Computed values

Task: estimate the G0W0 from r2SCAN result for KNa4H4F [I4/m] (start: r²SCAN).
Answer: least direct gap by G0W0 from r2SCAN 7.33 eV and excess of the least direct gap over the band gap by G0W0 from r2SCAN 0.37 eV

Task: estimate the G0W0 from r2SCAN result for CaGaSnH [P3m1, no. 156] (start: r²SCAN).
Answer: least direct gap by G0W0 from r2SCAN 1.65 eV

Task: estimate the G0W0 from r2SCAN result for Li₂CaSiO₄ [I-42m, no. 121].
Answer: least direct gap by G0W0 from r2SCAN 9.09 eV and excess of the least direct gap over the band gap by G0W0 from r2SCAN 0.48 eV

Task: estimate the G0W0 from r2SCAN result for ordered Cs₀.₅Rb₀.₅N₃ [P4/mcc, no. 124] (start: r²SCAN).
Answer: least direct gap by G0W0 from r2SCAN 7.41 eV and excess of the least direct gap over the band gap by G0W0 from r2SCAN 0.00 eV

Task: estimate the G0W0 from r2SCAN result for gamma-MgH2 [Pbcn].
Answer: least direct gap by G0W0 from r2SCAN 6.34 eV and excess of the least direct gap over the band gap by G0W0 from r2SCAN 0.10 eV

Task: estimate the G0W0 from r2SCAN result for Li₂GeTe₂ [Pmn2₁, no. 31] (start: r²SCAN).
Answer: least direct gap by G0W0 from r2SCAN 1.37 eV and excess of the least direct gap over the band gap by G0W0 from r2SCAN 0.05 eV

Q: What does G0W0 from r2SCAN give for Ga₄GeSiTe₂ [I-4, no. 82] (start: r²SCAN)?
A: The least direct gap by G0W0 from r2SCAN is 1.44 eV and the excess of the least direct gap over the band gap by G0W0 from r2SCAN is 0.03 eV.

Q: What does G0W0 from r2SCAN give for RbBa(CO₃)F [Imm2, no. 44]?
A: The least direct gap by G0W0 from r2SCAN is 7.37 eV and the excess of the least direct gap over the band gap by G0W0 from r2SCAN is 0.00 eV.

Q: What does G0W0 from r2SCAN give for KH [Fm-3m] (start: r²SCAN)?
A: The least direct gap by G0W0 from r2SCAN is 6.32 eV and the excess of the least direct gap over the band gap by G0W0 from r2SCAN is 0.00 eV.

Q: What does G0W0 from r2SCAN give for SrRh₂O₄ [Pmmn, no. 59]?
A: The least direct gap by G0W0 from r2SCAN is 2.87 eV and the excess of the least direct gap over the band gap by G0W0 from r2SCAN is 0.08 eV.

Task: estimate the G0W0 from r2SCAN result for AlRh(BO₃)₂ [R-3, no. 148].
Answer: least direct gap by G0W0 from r2SCAN 4.64 eV and excess of the least direct gap over the band gap by G0W0 from r2SCAN 0.12 eV

Q: What does G0W0 from r2SCAN give for BeB2S4 [P42/m]?
A: The least direct gap by G0W0 from r2SCAN is 4.92 eV and the excess of the least direct gap over the band gap by G0W0 from r2SCAN is 0.00 eV.